Calculated properties

When P-1 Fe3Al2Si3(001) on R-3m Ge4As2Te7(0001) is calculated with r2SCAN+rVV10 with HSE06 band edges, the valence-band edge of Fe$_3$Al$_2$Si$_3$ above that of Ge$_4$As$_2$Te$_7$ is -0.07 eV.
When the tetragonal AgAlSe$_2$(101)/tetragonal AgInS$_2$(101) interface is calculated with r2SCAN+rVV10 (remark: not checked against measurements), the valence-band edge of AgAlSe$_2$ above that of AgInS$_2$ is 0.01 eV and the conduction-band edge of AgAlSe$_2$ above that of AgInS$_2$ is 0.99 eV.
When I-42m Cu2HgSiTe4(001) on F-43m AlAs(100) is calculated with r2SCAN+rVV10 with HSE06 band edges, the valence-band edge of Cu$_2$HgSiTe$_4$ above that of AlAs is 0.37 eV and the conduction-band edge of Cu$_2$HgSiTe$_4$ above that of AlAs is -0.92 eV.
We ran r2SCAN+rVV10 with dielectric-dependent hybrid r2SCAN band edges on the cubic ZnSe(110)/tetragonal Ga$_2$AsP(100) [zincblende (110)] interface, lattice match 3 (remark: this method missed its lab check) and found that its valence-band edge of ZnSe above that of Ga$_2$AsP is -1.03 eV and its conduction-band edge of ZnSe above that of Ga$_2$AsP is -0.13 eV.
When the tetragonal AgLaOS(102)/cubic MgSe(100) interface is calculated with r2SCAN+rVV10 with HSE06 band edges, the valence-band edge of AgLaOS above that of MgSe is 0.11 eV and the conduction-band edge of AgLaOS above that of MgSe is -0.03 eV.
When the cubic Rb$_3$AuO(100)/orthorhombic Rb$_2$Se$_3$(010) interface is calculated with r2SCAN+rVV10 with HSE06 band edges, the valence-band edge of Rb$_3$AuO above that of Rb$_2$Se$_3$ is 0.80 eV and the conduction-band edge of Rb$_3$AuO above that of Rb$_2$Se$_3$ is 0.23 eV.
When the InSe(0001) [P6$_3$/mmc]/orthorhombic Ag$_2$O$_3$(110) interface is calculated with r2SCAN+rVV10 with HSE06 band edges, the valence-band edge of InSe above that of Ag$_2$O$_3$ is 0.86 eV and the conduction-band edge of InSe above that of Ag$_2$O$_3$ is 0.28 eV.
When the trigonal BeF$_2$(10$\bar{1}$1)/monoclinic Sc$_2$Si$_2$O$_7$(010) interface is calculated with r2SCAN+rVV10 with HSE06 band edges, the valence-band edge of BeF$_2$ above that of Sc$_2$Si$_2$O$_7$ is -3.47 eV and the conduction-band edge of BeF$_2$ above that of Sc$_2$Si$_2$O$_7$ is 1.21 eV.
When the rhombohedral Ge$_4$As$_2$Te$_7$(0001)/trigonal BaMg$_2$Sb$_2$(0001) interface is calculated with r2SCAN+rVV10 with HSE06 band edges, the valence-band edge of Ge$_4$As$_2$Te$_7$ above that of BaMg$_2$Sb$_2$ is -0.21 eV and the conduction-band edge of Ge$_4$As$_2$Te$_7$ above that of BaMg$_2$Sb$_2$ is -1.21 eV.
We ran r2SCAN+rVV10 with HSE06 band edges on the tetragonal AlInAs$_2$(100) [zincblende (110)]/orthorhombic CdP$_2$(100) interface and found that its valence-band edge of AlInAs$_2$ above that of CdP$_2$ is 0.25 eV and its conduction-band edge of AlInAs$_2$ above that of CdP$_2$ is -0.47 eV.
We ran r2SCAN+rVV10 with dielectric-dependent hybrid r2SCAN band edges on the cubic ZnSe(110)/tetragonal CdSnP$_2$(110) interface (remark: not checked against measurements) and found that its valence-band edge of ZnSe above that of CdSnP$_2$ is -0.67 eV and its conduction-band edge of ZnSe above that of CdSnP$_2$ is 0.79 eV.
We ran r2SCAN+rVV10 with HSE06 band edges on Fm-3m BaO(100) on P21/c LaTaO4(100) and found that its valence-band edge of BaO above that of LaTaO$_4$ is 1.59 eV and its conduction-band edge of BaO above that of LaTaO$_4$ is -0.18 eV.
When the orthorhombic PbCl$_2$(001)/orthorhombic MoO$_3$(100) interface is calculated with r2SCAN+rVV10 with HSE06 band edges, the valence-band edge of PbCl$_2$ above that of MoO$_3$ is 2.22 eV.
We ran r2SCAN+rVV10 with dielectric-dependent hybrid r2SCAN band edges on the tetragonal CuInSe$_2$(110)/cubic GaAs(110) interface and found that its valence-band edge of CuInSe$_2$ above that of GaAs is -0.19 eV.
We ran r2SCAN+rVV10 with dielectric-dependent hybrid r2SCAN band edges on the cubic ZnS(110)/cubic Cu$_2$O(110) interface (remark: this method missed its lab check) and found that its valence-band edge of ZnS above that of Cu$_2$O is -1.65 eV and its conduction-band edge of ZnS above that of Cu$_2$O is 0.57 eV.
We ran r2SCAN+rVV10 with HSE06 band edges on P-4m2 AlInP2(001) [zincblende (100)] on Fm-3m CaTe(100) and found that its valence-band edge of AlInP$_2$ above that of CaTe is -0.03 eV and its conduction-band edge of AlInP$_2$ above that of CaTe is 0.13 eV.
We ran r2SCAN+rVV10 with HSE06 band edges on the orthorhombic CdP$_2$(100)/monoclinic Ta$_2$O$_5$(110) interface and found that its valence-band edge of CdP$_2$ above that of Ta$_2$O$_5$ is 2.74 eV and its conduction-band edge of CdP$_2$ above that of Ta$_2$O$_5$ is 0.17 eV.
When the orthorhombic Cs$_2$Se$_3$(010)/orthorhombic Pb$_2$OClF(010) interface is calculated with r2SCAN+rVV10 with HSE06 band edges, the valence-band edge of Cs$_2$Se$_3$ above that of Pb$_2$OClF is 2.42 eV and the conduction-band edge of Cs$_2$Se$_3$ above that of Pb$_2$OClF is 0.72 eV.
We ran r2SCAN+rVV10 with HSE06 band edges on R-3m RbSmS2(0001) on P-6m2 GaSe(0001) (remark: 4f levels left out) and found that its valence-band edge of RbSmS$_2$ above that of GaSe is 1.24 eV and its conduction-band edge of RbSmS$_2$ above that of GaSe is 2.55 eV.
When P-4m2 Si3Ge(112) [diamond structure (110)] on Fd-3m Si(110) is calculated with r2SCAN+rVV10 with dielectric-dependent hybrid r2SCAN band edges (remark: not checked against measurements), the valence-band edge of Si$_3$Ge above that of Si is 0.26 eV and the conduction-band edge of Si$_3$Ge above that of Si is -0.05 eV. In the lab, the interface of Si with Si0.75Ge0.25 shows a conduction band offset of 0 eV (in size, film, strained, on unstrained Si (y = 0), error 60 meV, in situ x-ray photoemission). In the lab, the interface of Si0.75Ge0.25 with Si shows a valence band offset of 0.13 eV (Si0.75Ge0.25's edge is the higher).
We ran r2SCAN+rVV10 with HSE06 band edges on the cubic K$_3$OI(100)/tetragonal ZnGa$_2$S$_4$(100) interface and found that its valence-band edge of K$_3$OI above that of ZnGa$_2$S$_4$ is 1.83 eV and its conduction-band edge of K$_3$OI above that of ZnGa$_2$S$_4$ is 0.61 eV.
We ran r2SCAN+rVV10 with HSE06 band edges on the tetragonal Ca$_4$As$_2$O(103)/rhombohedral CaSnF$_6$(11$\bar{2}$0) interface and found that its valence-band edge of Ca$_4$As$_2$O above that of CaSnF$_6$ is 7.23 eV and its conduction-band edge of Ca$_4$As$_2$O above that of CaSnF$_6$ is 1.11 eV.
We ran r2SCAN+rVV10 with HSE06 band edges on the rhombohedral MgAl$_2$Se$_4$(0001)/tetragonal SrWO$_4$(101) interface and found that its valence-band edge of MgAl$_2$Se$_4$ above that of SrWO$_4$ is 1.38 eV and its conduction-band edge of MgAl$_2$Se$_4$ above that of SrWO$_4$ is -2.61 eV.
We ran r2SCAN+rVV10 with HSE06 band edges on the triclinic HfZrO$_4$(001) [baddeleyite (001)]/cubic BaF$_2$(111) interface and found that its valence-band edge of HfZrO$_4$ above that of BaF$_2$ is 2.30 eV and its conduction-band edge of HfZrO$_4$ above that of BaF$_2$ is -1.17 eV.